Simulation summary

| Crystal | Symmetry | Case | Functional | Result |
|---|---|---|---|---|
| Cu | Fm3̄m, #225 | foreign Ru atom on the (111) crystal face, surface: unreconstructed (557), step type: A, terrace width: 12.4 Å, step length per Ru: 7.6 Å, substitution site: step-edge Cu | DFT-PBEsol | height above the unrelaxed step edge -0.11 Å; offset from the unrelaxed step edge towards the lower terrace -0.06 Å; shortest Ru-Cu distance 2.48 Å |
| Ru | P63/mmc | solute Cu on the (0001) surface, unreconstructed, with the B step (close-packed, with a triangular microfacet), on the vicinal (01-19) surface with terraces 10.5 Å wide on average, between A and B steps in turn, one Cu per 8.1 Å of step, with Cu in place of a top-layer Ru atom at the step's foot | DFT-PBEsol | height above the unrelaxed step edge -2.10 Å; offset from the unrelaxed step edge towards the lower terrace 0.83 Å; shortest Cu-Ru distance 2.58 Å |